{"compound": "β-Si3N4(0001) covered with NH2 (6.0 nm⁻²) and NH (6.0 nm⁻²)", "system": "loss peak (mostly the antisymmetric N-H stretch of weakly hydrogen-bonded NH2 bonded to Si) in the infrared difference spectrum (after less before, reacting groups only, field normal to the surface, 20 cm-1 line width) of the step N-H* + Hf(NMe2)4 → N-Hf(NMe2)3* + HNMe2, 1.5 nm² cell", "method": "r²SCAN+rVV10", "remark": "such values missed their lab check in r2SCAN+rVV10; the product may have lower forms", "harmonic frequency ω [cm⁻¹]": 3601}